DFT results

With rev-vdW-DF2, we obtain for Ir in place of one W atom 4.4 Å below the W(110) surface a height of Ir above the clean surface's top atoms of -4.43 Å, a displacement of Ir from the lattice site of 0.01 Å, a distance from Ir to the nearest W of 2.77 Å, a Bader charge of Ir of -1.14 e and a largest displacement of a host atom of 0.05 Å.
With rev-vdW-DF2, we obtain for one iridium atom incorporated on the molybdenum sublattice of tetragonal MoSi2 at 3.1 Å below the silicon-terminated (112) face a height of Ir above the clean surface's top atoms of -3.15 Å, a displacement of Ir from the lattice site of 0.08 Å, a distance from Ir to the nearest Si of 2.57 Å, a distance from Ir to the nearest Mo of 3.12 Å, a Bader charge of Ir of -1.22 e and a largest displacement of a host atom of 0.24 Å.
With rev-vdW-DF2, we obtain for substitutional Ir at the Ti site 1.8 Å below the Si-terminated C54-TiSi2(111) surface (lattice constants ordered a < b < c) (remark: the clean surface is partly reconstructed) a height of Ir above the clean surface's top atoms of -2.19 Å, a displacement of Ir from the lattice site of 0.44 Å, a distance from Ir to the nearest Si of 2.42 Å, a Bader charge of Ir of -1.34 e and a largest displacement of a host atom of 0.37 Å.
Calculations on Ir-doped Cu(111) (one substitutional Ir in the topmost layer) with rev-vdW-DF2 yield a height of Ir above the clean surface's top atoms of -0.02 Å, a displacement of Ir from the lattice site of 0.02 Å, a distance from Ir to the nearest Cu of 2.55 Å, a Bader charge of Ir of -0.55 e and a largest displacement of a host atom of 0.05 Å.
With rev-vdW-DF2, we obtain for Ir in place of one Sc atom 0.2 Å below the Al/Sc-terminated Al3Sc(111) surface a height of Ir above the clean surface's top atoms of -0.67 Å, a displacement of Ir from the lattice site of 0.47 Å, a distance from Ir to the nearest Al of 2.47 Å, a Bader charge of Ir of -2.99 e and a largest displacement of a host atom of 0.12 Å.
Calculations on substitutional Ir at the Al site 2.1 Å below the Al/Ni-terminated NiAl(110) surface with rev-vdW-DF2 yield a height of Ir above the clean surface's top atoms of -2.12 Å, a displacement of Ir from the lattice site of 0.01 Å, a distance from Ir to the nearest Ni of 2.52 Å, a distance from Ir to the nearest Al of 2.76 Å, a Bader charge of Ir of -1.28 e and a largest displacement of a host atom of 0.17 Å.